First-principles data

Compound, Case, Theory, Remark, Result
"B impurity on a mixed (Ge,Si) site at the interface between CoSi2(001) and Si0.5Ge0.5(001)", 0.81·10¹⁴ at./cm², r²SCAN, another sort of site lies lower; the contact is strongly strained; an idealized interface; this method failed its lab check, E_seg (relative to bulk Si0.5Ge0.5) -0.75 eV; E_seg (relative to bulk CoSi2) -1.95 eV
PtGe2(100)/Ge(001) interface with P substituted for Ge, 0.78·10¹⁴ at./cm², r²SCAN, the contact is strongly strained; the reference site may not be converged; an idealized interface; this method failed its lab check, segregation energy from bulk Ge -0.94 eV; E_seg (relative to bulk PtGe2) -0.24 eV
Er3Si5(11-21)/Si(001) interface with Al substituted for Si, 1.69·10¹⁴ at./cm², HSE06, another sort of site lies lower; an idealized interface; the same calculation in r2SCAN failed its lab check, segregation energy from bulk Si -1.33 eV; E_seg (relative to bulk Er3Si5) 0.04 eV; energy to move the dopant from the silicon interior to the Er3Si5 interior -1.37 eV
Tl in place of Si at the interface of GaP on Si(001), 1.69×10¹⁴ per cm², r²SCAN, -, segregation energy from bulk Si -0.61 eV
interstitial O at the Er3Si5(11-21)/Si(001) interface, 1.69·10¹⁴ at./cm², HSE06, an idealized interface; the same calculation in r2SCAN failed its lab check, segregation energy from bulk Si -1.81 eV; E_seg (relative to bulk Er3Si5) -0.97 eV; energy to move the dopant from the silicon interior to the Er3Si5 interior -0.84 eV
interstitial oxygen segregated at the NiSi0.5Ge0.5(10-1)/Si0.5Ge0.5(111) interface, 0.94·10¹⁴ at./cm², r²SCAN, another sort of site lies lower; an idealized interface; this method failed its lab check, E_seg (relative to bulk Si0.5Ge0.5) -0.58 eV; E_seg (relative to bulk NiSi0.5Ge0.5) -3.39 eV; dopant-induced shift of the electron Schottky barrier -0.01 eV
N_Si at the abrupt SiO2/Si(001) interface, 1.69·10¹⁴ at./cm², r²SCAN, another sort of site lies lower; a lone dopant may differ; an idealized interface; this method failed its lab check, "segregation energy from bulk Si -1.10 eV; ΔV_dopant (electron energy, SiO2 − Si) -0.09 eV"
"Fe as an interstitial at the interface of SiO2 on Si(001), abrupt model", 0.84×10¹⁴ per cm², r²SCAN, an idealized interface; this method failed its lab check, "segregation energy from bulk Si 0.17 eV; ΔV_dopant (electron energy, SiO2 − Si) -0.04 eV"
F as an interstitial at the interface of TiSi(010) on Si(110), 1.59×10¹⁴ per cm², HSE06, another sort of site lies lower; the contact is strongly strained; an idealized interface; the same calculation in r2SCAN failed its lab check, segregation energy from bulk Si -1.79 eV; E_seg (relative to bulk TiSi) -3.19 eV; energy to move the dopant from the silicon interior to the TiSi interior 1.40 eV
O as an interstitial at the interface of Si0.5Ge0.5 on Si(110), 1.19×10¹⁴ per cm², HSE06, the alloy is an ordered stand-in, segregation energy from bulk Si -0.20 eV; E_seg (relative to bulk Si0.5Ge0.5) 0.02 eV; energy to move the dopant from the silicon interior to the Si0.5Ge0.5 interior -0.22 eV; band line-up shift (Si0.5Ge0.5 minus Si) 0.00 eV
substitutional Sn impurity (Ge or Si site) at the SiO2/Si0.5Ge0.5(001) interface, 0.81·10¹⁴ at./cm², r²SCAN, an idealized interface; this method failed its lab check, E_seg (relative to bulk Si0.5Ge0.5) -0.10 eV; dopant-induced potential step at the SiO2/Si0.5Ge0.5 interface (positive when SiO2 bands rise relative to Si0.5Ge0.5) 0.01 eV
ZrSi2(010)/Si(001) interface with In substituted for Si, 1.69·10¹⁴ at./cm², HSE06, the contact is strongly strained; an idealized interface; the same calculation in r2SCAN failed its lab check, segregation energy from bulk Si -1.09 eV; E_seg (relative to bulk ZrSi2) 0.33 eV; energy to move the dopant from the silicon interior to the ZrSi2 interior -1.42 eV
Y3Si5(0001)/Si(111) interface with C substituted for Si, 1.3·10¹⁴ at./cm², r²SCAN, another sort of site lies lower; an idealized interface; this method failed its lab check, segregation energy from bulk Si -0.06 eV; E_seg (relative to bulk Y3Si5) -0.57 eV; energy to move the dopant from the silicon interior to the Y3Si5 interior 0.51 eV; dopant-induced shift of the electron Schottky barrier 0.03 eV
PtSi(110)/Si(111) interface with P substituted for Si, 1.3·10¹⁴ at./cm², HSE06, an idealized interface; the same calculation in r2SCAN failed its lab check, segregation energy from bulk Si -0.61 eV; E_seg (relative to bulk PtSi) -1.23 eV; energy to move the dopant from the silicon interior to the PtSi interior 0.62 eV; dopant-induced shift of the electron Schottky barrier -0.45 eV
Si/Si0.75Ge0.25(001) heterostructure with Sn replacing an interfacial Ge or Si atom, 1.66·10¹⁴ at./cm², HSE06, the alloy is an ordered stand-in, E_seg (relative to bulk Si0.75Ge0.25) -0.01 eV; segregation energy from bulk Si -0.02 eV; dopant energy in bulk Si relative to bulk Si0.75Ge0.25 0.01 eV; band offset shift (Si − Si0.75Ge0.25) 0.00 eV
NiSi(100)/Si(111) interface with As substituted for Si, 1.3·10¹⁴ at./cm², r²SCAN, a nearly equal site gives another shift; the contact is strongly strained; the reference site may not be converged; an idealized interface; this method failed its lab check, segregation energy from bulk Si -0.51 eV; E_seg (relative to bulk NiSi) -0.64 eV; energy to move the dopant from the silicon interior to the NiSi interior 0.12 eV